formula, space group, case, method, remark, result
ordered YSi0.75Ge1.25, C2, -, PET-OMAD-S (machine-learned potential), -, polycrystalline shear wave velocity 2.105 km/s; θD from elastic constants 259.0 K
Mg4Zn3O7, I4/mmm, -, PET-OMAD-S (machine-learned potential), -, polycrystalline shear modulus in the Voigt-Reuss-Hill approximation 100.8 GPa; Hill Young's modulus EH 252.9 GPa; elastic modulus C11 322.8 GPa; elastic modulus C12 69.89 GPa; elastic modulus C13 121.8 GPa; elastic modulus C33 273.1 GPa
MgV2O6 (magnesium metavanadate), C2/m, +0.8% (001) biaxial strain, DFT (PBEsol), doubtful: this method may have relaxed the cell to another structure than the given one, "E_strain 0.254 meV/atom; average in-plane normal stress (+ tensile, − compressive) 0.401 GPa"
Zn2SnSiN4, I-4, +2% biaxial (001) strain at constant perpendicular cell length, r2SCAN+D3(BJ), -, "E_strain 11.06 meV/atom; average in-plane normal stress (+ tensile, − compressive) 7.288 GPa"
HfTi3Ge2C6, P3m1, keeping the HfTi3Si2C6 lattice, DFT (r2SCAN), -, calculated minimum vertical band gap 1.175 eV
Ba3La, Cmmm, -, MS1, -, density of states N(E) averaged over approximately EF ± 0.2 eV 1.463 states/eV per atom
HfTe, I4_1md, -, SCAN, -, energy relative to the P-6m2 phase 23.87 meV/atom
TaWZr2C4, P2/m, keeping the TaWV2C4 lattice, hybrid DFT (HSE06), -, calculated Eg 0.00 eV
HfTi2Te6, P-31m, "-3% biaxial strain in the (0001) plane, other dimensions held", r2SCAN+D3(BJ), -, "density of states N(E) averaged over approximately EF ± 0.2 eV 0.409 states/eV per atom; average in-plane normal stress (+ tensile, − compressive) -3.414 GPa"
LaCoZnGa2, I-4m2, -, DFT (r2SCAN), -, lowest optical-branch frequency at the BZ center (negative for an imaginary mode) 84.38 cm^-1
Sr2PtZn, R3m, -, PET-OMAD-S (machine-learned potential), -, polycrystalline shear modulus in the Voigt-Reuss-Hill approximation 16.56 GPa; Hill Young's modulus EH 42.32 GPa; elastic modulus C11 69.97 GPa; elastic modulus C12 33.07 GPa; elastic modulus C13 11.83 GPa; elastic modulus C33 46.24 GPa
Rh2CuSn, Fm-3m, keeping the Rh2CuGe lattice, PET-OMat-S (machine-learned potential), without LO-TO splitting, top zone-centre optical mode 254 cm^-1